Calculated properties

LuAlTa2N4O2 (Fmm2) | r²SCAN+rVV10 | median of the energy distribution of optical transitions 4.890 eV
LuTiNO2 (Imma) | vdW-DF-C09 (remark: doubtful: the gap is so narrow that the bands may be inverted) | m$_{e}$* 0.44 m0
Yb$_{2}$O$_{2}$S (P-3m1, #164), pressurized to 12 GPa | PBEsol | mean atomic volume 14.0 A^3/atom
ZrBaN$_{2}$ (R-3m, #166) | HSE06 | lowest optical-branch frequency at the BZ center (negative for an imaginary mode) -96.34 1/cm
VZr$_{2}$HfN$_{4}$ (C2, #5), AFM, alternating (110) planes | r²SCAN | mean atomic volume 11.4 A^3/atom
ZrGe3 (Cmcm) | PET-MAD-S 1.6 (machine-learned potential) (remark: without LO-TO splitting) | maximum zone-center phonon frequency (no LO-TO splitting) 255 1/cm
MgPbSnS3 (P3m1) | PBEsol | Hill shear modulus 32.59 GPa | Young's modulus (Voigt–Reuss–Hill average) 83.84 GPa | C11 101.3 GPa | C12 41.32 GPa | C13 50.49 GPa | C33 102.5 GPa
antiperovskite Lu3AlC (Pm-3m) | LDA | electronic density of states near the Fermi level (within about 0.2 eV) 0.254 states/eV per atom
Ir$_{3}$HfY$_{2}$ (P4/mmm, #123) | r²SCAN | theoretical electronic band gap 0.00 eV
AuCs$_{3}$Ge$_{4}$ (Pmmn, #59) | PBEsol (remark: doubtful) | directional harmonic mean hole mass ⟨1/m$_{h}$*⟩⁻¹ 0.398 m0
K$_{2}$GeBr$_{6}$ (I4/m, #87) | LDA | formation energy from the elements -1.39 eV/atom
Hf5VC6 (C2/m) | MVS | electronic density of states near the Fermi level (within about 0.4 eV) 0.246 states/eV per atom
ordered Ge$_{0.125}$Si$_{0.875}$ (R-3m, #166), +0.8% (0001) biaxial strain | PBEsol | mean atomic volume 22.0 A^3/atom
Zn3Ga2Se6 (R3), -2% biaxial strain in the (10-10) plane | r²SCAN | E$_{strain}$ 6.224 meV atom⁻¹ | average in-plane stress (σ$_{xx}$ + σ$_{yy}$)/2 (tensile > 0) -1.998 GPa
ferroelectric perovskite TiCdO$_{3}$ (Pna2$_{1}$, #33), -2.25% (010) biaxial strain | HSE06 | theoretical electronic band gap 3.76 eV [experimental value: unstrained TiCdO3 (phase not stated): band gap 2.8 eV]
Zn$_{2}$Ca$_{6}$N (Fm-3m, #225) | BEEF-vdW | formation energy from the elements -0.35 eV/atom
C4H10F4GeS2 (P21/c), at 6 GPa | HISS | theoretical minimum direct energy gap 6.613 eV
LuCaLiF$_{6}$ (P3, #143) | r²SCAN | theoretical electronic band gap 8.59 eV
InRuO$_{4}$ (P2$_{1}$/c, #14), -1.5% (001) biaxial strain | PBEsol+DMFT | largest lasting magnetic moment of any d shell in the paramagnetic regime 2.272 Bohr magnetons | largest instantaneous d-electron local moment 2.615 Bohr magnetons
ordered PtS$_{1.6}$Se$_{0.4}$ (P-3m1, #164), pressurized to 1.5 GPa | HSE06+D3 | theoretical minimum direct energy gap 1.321 eV
PtCu5 (P4/mmm) | r²SCAN | mean atomic volume 12.2 A^3/atom
VIr2Zn (P4/mmm) | r²SCAN | C13 203.7 GPa | C33 275.2 GPa | C44 129.4 GPa | Poisson's ratio (Voigt–Reuss–Hill average) 0.322 | isotropic aggregate V$_{P}$ 4.912 km s⁻¹ | transverse sound velocity v$_{t}$ of the polycrystalline aggregate 2.515 km s⁻¹
TaTlF$_{6}$ (R-3m, #166) | r²SCAN+rVV10 (remark: doubtful: it includes the strain energy of another functional's geometry) | formation energy from the elements -3.14 eV/atom
Mg2Y2Rh4SnSi3 (C2/m), P-1 order with 46% unlike pairs | r²SCAN | electronic density of states near the Fermi level (within about 0.4 eV) 0.426 states/eV per atom | energy difference ΔE with respect to the Cm ordered configuration -6.164 meV atom⁻¹